DFT results

With DFT (PBEsol), we obtain for Cu2STe (I-42d, tetragonal) a density of states within about 0.2 eV of the Fermi energy of 0.662 states/eV per atom, an arithmetic mean of the Voigt and Reuss shear moduli of 8.83 GPa, a Young's modulus E in the Hill approximation of 25.55 GPa, a C11 of 84.83 GPa, a C12 of 77.46 GPa and a C13 of 78.40 GPa.
Calculations on Sn3V3C4Ge2 (Pmm2) with SevenNet-0 (machine-learned potential) yield a minimum optical phonon frequency ω_min at the Γ point (imaginary modes negative) of -45.28 cm-1.